Computed values

Task: estimate the r2SCAN with HSE06 band edges result for a substitutional aluminum impurity at the zirconium site (Al(Zr)) in rhombohedral Pb2ZrTiO6 (space group R3m) (growth conditions chosen to minimise the dopant's formation energy, chemical potentials of -6.62 eV (Al) and -9.04 eV (Zr) referenced to the elements) (remark: not checked against measurements).
Answer: defect formation energy ΔH_D,q (q = +1, E_F = E_V) 1.27 eV, defect formation energy ΔH_D,q (q = -1, E_F = E_V) 1.86 eV and formation energy with the Fermi level at midgap -0.08 eV

Q: What does r2SCAN with HSE06 band edges give for interstitial phosphorus (P(i)) in zinc-blende ZnSe (space group F-43m) (at the chemical-potential limit giving the lowest formation energy, Δμ(P) = 0 eV (elemental reference)) (remark: a lower state may be missing; not checked against measurements)?
A: The defect formation energy ΔH_D,q (q = +2, E_F = E_V) is 2.09 eV, the defect formation energy ΔH_D,q (q = +1, E_F = E_V) is 2.35 eV and the defect formation energy ΔH_D,q (q = -1, E_F = E_V) is 5.05 eV.